Computed values

According to r2SCAN+rVV10//rev-vdW-DF2, the sublimation 1/2 Al2(C9H14N2)2(Me)2(s) → AlC10H17N2(g) (C9H14N2 has SMILES CC(C)(C)[N-]Cc1ccc[n-]1) (molecular solid, C2/c, 4 f.u. per primitive cell) (remark: the same calculation in rev-vdW-DF2 missed its lab check on differences between like compounds) has a static sublimation energy (no vibrations) of 205.0 kJ/mol and a sublimation enthalpy at 298 K (estimated as the static energy minus 2RT) of 200.0 kJ/mol.